{"formula": "ZnF2(110)", "case": "reaction Zn* + F* + Al(CH3)3(g) → Zn(CH3)* + AlF(CH3)2(g) at a top Zn atom (originally bonded to 5 F), simulation cell with a 1.65 nm² cross-section parallel to the surface", "xc": "rev-vdW-DF2//r²SCAN+rVV10", "remark": "not checked against measurements", "energy change on ligand uptake [eV]": -0.37}
{"formula": "clean bixbyite Y2O3(111)", "case": "reaction Y(HCOO)* + HCOOH(g) → Y(HCOO)2* + H* (on O) at a top Y atom (originally bonded to 5 O), simulation cell with a 1.94 nm² cross-section parallel to the surface", "xc": "r²SCAN+rVV10", "remark": "not checked against measurements; a state may be metastable", "energy change on ligand uptake [eV]": -2.31}
{"formula": "fluorine-passivated α-Al2O3(0001) with 15.3 fluorine atoms per nm²", "case": "reaction Al* + F* + Hacac(g) → Al(acac)* + HF(g) at a top Al atom (originally bonded to 3 O and 3 F), simulation cell with a 1.37 nm² cross-section parallel to the surface", "xc": "RPBE//r²SCAN+rVV10", "remark": "not checked against measurements", "energy change on ligand uptake [eV]": 2.43}
{"formula": "β-ZrF4(-111)", "case": "reaction Zr* + NH3(g) → Zr(NH3)* at a top Zr atom (originally bonded to 6 F), 1.80 nm² cell", "xc": "ωB97M-V//r²SCAN+rVV10", "remark": "not checked against measurements; a state may be metastable", "energy change on ligand uptake [eV]": -1.22}